Computed values

Task: estimate the r2SCAN meta-GGA result for Ca3Cu2Ga4 [C2/m].
Answer: Fermi-level DOS projected onto Ca 3d orbitals (per eV per Ca atom) 0.41, Fermi-level DOS projected onto Cu 3d orbitals (per eV per Cu atom) 0.11, Fermi-level DOS projected onto Ga 4s orbitals (per eV per Ga atom) 0.038 and Fermi-level DOS projected onto Ga 4p orbitals (per eV per Ga atom) 0.60

Task: estimate the r2SCAN meta-GGA result for Ca2Ni21B6 [Fm-3m].
Answer: total magnetic moment per atom 0.0 μB/atom

Q: What does r2SCAN meta-GGA give for LaY6Pd3 [Cmc21]?
A: The g(EF) is 0.76 per eV per atom.

Task: estimate the r2SCAN meta-GGA result for Pd4InSb3 [Imm2].
Answer: G 32.6 GPa, tensile modulus 89.5 GPa, negative ratio of transverse to axial strain 0.37, ρ 9.23 g/cc, hydrostatic bulk modulus 116 GPa and universal elastic anisotropy index 1.5

Q: What does r2SCAN meta-GGA give for rhombohedral Am6ReO12 [R-3]?
A: The cell volume per atom is 15 Å3/atom.

Q: What does r2SCAN meta-GGA give for cubic BeCr2Se4 [Fd-3m]?
A: The cell volume per atom is 19 Å3/atom.

Task: estimate the r2SCAN meta-GGA result for rhombohedral Mg2Zn15Ga2 [R-3m].
Answer: absorption cross section per particle volume (C_abs/V) for a small sphere immersed in water, 400 to 700 nm 5.8 μm²/μm³ and absorption cross section per particle volume (C_abs/V) for a small sphere immersed in water, 700 to 1350 nm 2.1 μm²/μm³

Q: What does r2SCAN meta-GGA give for cubic TiWMnFe [F-43m]?
A: The average Bader volume of Ti is 9.1 Å^3, the average Bader volume of W is 17.2 Å^3, the average Bader volume of Mn is 13.2 Å^3 and the average Bader volume of Fe is 13.1 Å^3.

Task: estimate the r²SCAN+rVV10 result for Sr3AsP [C2/c].
Answer: As 4s orbital occupancy per atom 1.8, band center ε_4s − E_VBM of occupied As states -8.92 eV, As 4p orbital occupancy per atom 4.9, band center ε_4p − E_VBM of occupied As states -0.82 eV, P 3p orbital occupancy per atom 4.9 and band center ε_3p − E_VBM of occupied P states -0.86 eV

Q: What does r2SCAN meta-GGA give for monoclinic SrCa2LaS4 [P2/m]?
A: The average Bader volume of Sr is 18.3 Å^3, the average Bader volume of Ca is 13.6 Å^3, the average Bader volume of La is 22.5 Å^3 and the average Bader volume of S is 32.4 Å^3.

Task: estimate the r²SCAN+rVV10 result for Tl3Pu3HfS8 [R-3m].
Answer: Tl 6s orbital occupancy per atom 1.9, band center ε_6s − E_VBM of occupied Tl states -4.85 eV, Tl 6p orbital occupancy per atom 0.9, Pu 6d orbital occupancy per atom 2.0, Pu 5f orbital occupancy per atom 5.3 and band center ε_5f − E_VBM of occupied Pu states -0.66 eV

Q: What does r2SCAN meta-GGA give for cubic Co3Ir [Pm-3m]?
A: The absorption cross section per particle volume (C_abs/V) for a small sphere immersed in water, 400 to 700 nm is 11 μm²/μm³ and the absorption cross section per particle volume (C_abs/V) for a small sphere immersed in water, 700 to 1350 nm is 3.8 μm²/μm³.

Task: estimate the r²SCAN shifted to the HSE06 gap result for monoclinic SrCu2F6 [C2/m].
Answer: direct absorption onset at α = 1 μm⁻¹ 4.91 eV, computed onset energy in excess of the band gap Eg 0.01 eV, direct absorption onset at α = 10 μm⁻¹ 5.00 eV, optical absorption coefficient for vertical transitions at a wavelength of 589 nm 0.00 per μm and ideal PCE at 0.5 μm absorber thickness (direct transitions only) 0.0 %

Task: estimate the r2SCAN meta-GGA result for trigonal Ti10BSb6 [P-31m].
Answer: (ρλ)_max (worst transport axis) 39.7 ×10⁻¹⁶ Ω m²

Q: What does r²SCAN+U give for triclinic Zn2Mn(PO4)2 [P-1]?
A: The elastic constant C44 is 47.3 GPa, the elastic constant C55 is 36.5 GPa, the elastic constant C66 is 61.8 GPa, the elastic constant C14 is -12.8 GPa, the elastic constant C15 is 29.2 GPa and the elastic constant C16 is 5.3 GPa.

Q: What does r2SCAN meta-GGA give for monoclinic SrCaZn2As3 [C2/m]?
A: The E_hull is 3 meV per atom, the cohesive energy per atom is 3.16 eV/atom and the ρ is 5.03 g/cc.

Task: estimate the r²SCAN+rVV10 result for Ba2US6 [P42/nmc].
Answer: formation energy from the elements -1.8 eV/atom

Q: What does r2SCAN meta-GGA give for rhombohedral SrLa3Ni8 [R3m]?
A: The free-carrier plasma energy without interband screening is 2.98 eV, the lowest volume plasmon energy Ep is 10.22 eV, the opaque-surface solar absorptance α_sol is 40 %, the luminous transmittance T_lum for a 10 nm thin film is 21 %, the spectral width of the indefinite-permittivity range is 0.00 eV and the mean imaginary dielectric constant ε₂ due to interband transitions at wavelengths of 800 to 2500 nm is 47.

Q: What does r²SCAN+rVV10 give for C18H18N2S2 [Cc]?
A: The S 3p orbital occupancy per atom is 4.1 and the band center ε_3p − E_VBM of occupied S states is -2.18 eV.

Task: estimate the r²SCAN+U result for monoclinic InPuBr4 [C2/c].
Answer: ⟨q_Bader⟩(In) 0.78 e, ⟨q_Bader⟩(Pu) 1.95 e and ⟨q_Bader⟩(Br) -0.68 e

Task: estimate the r²SCAN+rVV10 result for tetragonal BaAgBi2 [P4/nmm].
Answer: wavelength of the reflectance dip 550 nm and R_min at the reflectivity dip 17 %

Task: estimate the r2SCAN meta-GGA result for Ca3Ga2Ge2 [Immm].
Answer: luminous transmittance T_lum for a 10 nm thin film 27 %, spectral width of the indefinite-permittivity range 0.63 eV and mean imaginary dielectric constant ε₂ due to interband transitions at wavelengths of 800 to 2500 nm 8.7

Task: estimate the r2SCAN meta-GGA result for monoclinic La3NiPt [P2_1/m].
Answer: g(EF) 0.76 per eV per atom

Task: estimate the r2SCAN meta-GGA result for cubic Ni5RhSe8 [F-43m].
Answer: d ln M/d ln V 16.1 and hydrostatic bulk modulus 98.4 GPa